First-principles data

formula	case	theory	remark	result
amorphous oxide with a metal composition of In:Ga:Zn = 5:1:6	O atom (bonded to 3 In and 1 Zn; 2.99 Å from the defect) at an O vacancy with one H 2.7 Å away (charge -1; as H on metal; the missing O was bonded to 1 In, 1 Ga and 1 Zn; the metals nearest to the vacant site are Ga at 1.6 Å, Zn at 1.7 Å, In at 2.3 Å, Zn at 3.2 Å and Zn at 3.7 Å)	HSE06 on r²SCAN geometries	such values missed their lab check; a learned potential made the glass; it may ionize in a larger cell; metals trap two of the electrons, and in HSE06 such forms are almost never as stable as charge +1	¹⁷O NMR quadrupolar coupling parameter C_Q 4.45 MHz
amorphous indium-zinc oxide (2:1 In:Zn)	O atom (bonded to 2 In and 2 Zn at 2.01 to 2.10 Å), undefected host, quenched structure no. 5	LAK on r²SCAN geometries	such values missed their lab check; a learned potential made the glass	¹⁷O NMR quadrupolar coupling parameter C_Q 2.14 MHz
amorphous In-Ga-Zn oxide (In:Ga:Zn = 3:2:1)	O atom (bonded to 4 In; 3.95 Å from the defect) at an O vacancy holding one H (charge -1; as H on metal; the missing O was bonded to 2 In, 1 Ga and 1 Zn; nearest metals Ga at 2.1 Å, In at 2.1 Å, Zn at 2.5 Å, In at 2.5 Å and In at 3.6 Å)	r²SCAN	such values missed their lab check; a learned potential made the glass; metals trap two of the electrons, and in HSE06 such forms are almost never as stable as charge +1; includes a lasting rearrangement of the glass	¹⁷O NMR quadrupolar coupling parameter C_Q -2.22 MHz; ηQ 0.71
amorphous oxide with a metal composition of In:Ga:Zn = 1:4:1	O atom (bonded to 1 Ga and 3 Zn; 2.85 Å from the defect) at interstitial H (charge -1; as a hydroxyl; nearest metals Ga at 2.4 Å, Ga at 2.5 Å, Ga at 2.6 Å, Ga at 3.0 Å and In at 3.1 Å)	HSE06 on r²SCAN geometries	such values missed their lab check; a learned potential made the glass; metals trap two of the electrons, and in HSE06 such forms are almost never as stable as charge +1	¹⁷O NMR quadrupolar coupling parameter C_Q -3.75 MHz